r²SCAN predicts that Ag3CuSe2 in Ibam has a dNN(Cu–Se) of 2.35 Å and a dNN(Ag–Se) of 2.55 Å. r²SCAN+rVV10 gives Rb2CeCuCl8 in P-1, #2 a dNN(Cu–Cl) of 2.21 Å, a dNN(Ce–Cl) of 2.59 Å and a dNN(Rb–Cl) of 3.20 Å. r²SCAN+U predicts that RbTl2V3F12 in R-3m, #166 has a dNN(V–F) of 1.89 Å, a dNN(Tl–F) of 2.57 Å and a dNN(Rb–F) of 2.80 Å. r²SCAN gives Ca3Cu2Zn2Si4 in Immm, #71 a NN Si–Si separation of 2.36 Å, a dNN(Zn–Si) of 2.38 Å, a dNN(Cu–Si) of 2.40 Å and a dNN(Ca–Si) of 3.12 Å. r²SCAN predicts that Li2LaNpF8 in I-4, #82 has a dNN(Li–F) of 1.89 Å, a dNN(Np–F) of 2.38 Å and a dNN(La–F) of 2.40 Å. r²SCAN+rVV10 predicts that Tl3Sm2HoTe6 in C2/m, #12 has a dNN(Ho–Te) of 3.07 Å, a dNN(Sm–Te) of 3.13 Å and a dNN(Tl–Te) of 3.42 Å. r²SCAN gives Cs2Zn2F7 in Cmmm, #65 a dNN(Zn–F) of 1.84 Å and a dNN(Cs–F) of 3.07 Å. r²SCAN predicts that Sc3MgO in Cm, #8 has a dNN(Sc–O) of 2.15 Å, a dNN(Mg–O) of 2.46 Å and a dNN(Sc–Mg) of 3.04 Å.